DFT results

compound & symmetry & system & functional & remark & result \\
\hline
ZrRhAs & F$\bar{4}$3m, #216 & neutral Rh self-interstitial, 24-atom cell & PBEsol & - & net μ$_{spin}$ per cell 1 μ_B; largest single-site spin moment (m$_{max}$) 0.447 μ_B \\
Co$_{2}$In$_{3}$ & P$\bar{3}$m1, #164 & - & PET-OMat-S (machine-learned potential) & - & ΔH$_{f}$ 0.06 eV atom⁻¹ \\
RbNaTeBr$_{6}$ & P312, #149 & (11$\bar{2}$0)-oriented surface, 11.0 Å film & rMS-RPBEl & doubtful: it includes the strain energy of another functional's geometry & surface energy per unit area 0.17 J/m^2 \\
Mn$_{3}$Fe$_{3}$Co & R3m, #160 & - & PBEsol & not the ground state & ΔH$_{f}$ 0.03 eV atom⁻¹ \\